DFT results

crystal & system & functional & remark & quadrupole coupling C_Q of ¹⁷O [MHz] & field-gradient asymmetry η \\
\hline
a-InGaZnO4 obtained at a quenching rate of 3 K ps⁻¹ & O atom (bonded to 2 In and 1 Ga at 1.93 to 2.21 Å), quenched, defect-free, sample ID 2 & DFT (r2SCAN) & such values missed their lab check; a learned potential made the glass & 4.73 & 0.64 \\